DFT results

formula; space group; system; method; remark; result
triclinic ZrHfO4; P-1, no. 2; Au_Hf defect, alloy with ordered site occupancies; HSE06; -; "highest stable charge 1 e; lowest stable charge -3 e"
4H-SiC; -; Cr_i defect; HSE06; "a lower state may be missing; this method missed its lab check"; "highest stable charge 3 e; lowest stable charge 0.00 e"
polar orthorhombic ZrO2; -; Sr_Zr defect; r2SCAN with HSE06 band edges; a further charge may be stable; "highest stable charge 0.00 e; lowest stable charge -2 e"
GaAs; -; Sn_Ga defect; r2SCAN with HSE06 band edges; this method missed its lab check; "highest stable charge 1 e; lowest stable charge 0.00 e"
InAl7N8; Cm; Gd on In's site, an ordered alloy; DD-RSH-CAM; a charge may not be stable; highest stable charge 2 e
2H-MoSe2; -; Ni_i defect; r2SCAN+rVV10 with HSE06 band edges; "a lower state may be missing; a further charge may be stable"; "highest stable charge 1 e; lowest stable charge 0.00 e"
tetragonal GeSi3; P-4m2, no. 115; H_i defect, alloy with ordered site occupancies; HSE06; "a lower state may be missing; this method missed its lab check"; "highest stable charge 1 e; lowest stable charge -1 e"
wurtzite InN; P63mc; Sb on In's site; HSE06; "a further charge may be stable; this method missed its lab check"; "highest stable charge 2 e; lowest stable charge 0.00 e"
As2Se3; C2/m; B on As's site, on the 4i site with 6 Se neighbours at a mean 2.69 Å; DD-RSH-CAM; "a further charge may be stable; a charge may not be stable; this method missed its lab check"; "highest stable charge 0.00 e; lowest stable charge -2 e"
2H-WS2; -; Cl_S defect; HSE06; this method missed its lab check; highest stable charge 1 e
alpha-GeTe; -; Sc_Ge defect; r2SCAN+rVV10 with HSE06 band edges; "a further charge may be stable; this method missed its lab check"; "highest stable charge 1 e; lowest stable charge 0.00 e"
cubic SrTiO3; Pm-3m; F on O's site; HSE06; "a further charge may be stable; this method missed its lab check"; "highest stable charge 1 e; lowest stable charge 0.00 e"
Si; -; H_Si defect; r2SCAN with HSE06 band edges; this method missed its lab check; "highest stable charge 1 e; lowest stable charge -1 e"
ferroelectric LiTaO3; R3c; H on O's site; HSE06; "a further charge may be stable; this method missed its lab check"; "highest stable charge 1 e; lowest stable charge 0.00 e"
wurtzite CdS; P63mc; Mo on Cd's site; DD-RSH-CAM; -; "highest stable charge 2 e; lowest stable charge 0.00 e"
cubic AlP; -; Sb_P defect; HSE06; -; "highest stable charge 1 e; lowest stable charge 0.00 e"
o-HfO2; Pca2_1, no. 29; P_Hf defect; r2SCAN with HSE06 band edges; this method missed its lab check; "highest stable charge 1 e; lowest stable charge -1 e"
low quartz (SiO2); -; Li_i defect; DD-RSH-CAM; "a lower state may be missing; a further charge may be stable; this method missed its lab check"; "highest stable charge 1 e; lowest stable charge 0.00 e"
α-NbO2; I41/a; Br on O's site, on the 16f site with 3 Nb neighbours at a mean 2.04 Å; r2SCAN with HSE06 band edges; "a lower state may be missing; a further charge may be stable; this method missed its lab check"; "highest stable charge 1 e; lowest stable charge 0.00 e"
alpha-SnO; P4/nmm, no. 129; Cl_O defect; HSE06; "a further charge may be stable; this method missed its lab check"; "highest stable charge 1 e; lowest stable charge 0.00 e"
cubic In4AsP3; P-43m, no. 215; Zn_i defect, alloy with ordered site occupancies; DD-RSH-CAM; "a lower state may be missing; a further charge may be stable; this method missed its lab check"; "highest stable charge 2 e; lowest stable charge 0.00 e"
ZnSe; -; C_Se defect; r2SCAN with HSE06 band edges; a further charge may be stable; "highest stable charge 0.00 e; lowest stable charge -2 e"
hafnon (HfSiO4); -; Ge_Si defect; r2SCAN with HSE06 band edges; -; "highest stable charge 0.00 e; lowest stable charge -2 e"
Al2MgO4 spinel; Fd-3m, no. 227; Na_Mg defect; r2SCAN with HSE06 band edges; "a further charge may be stable; this method missed its lab check"; "highest stable charge 0.00 e; lowest stable charge -1 e"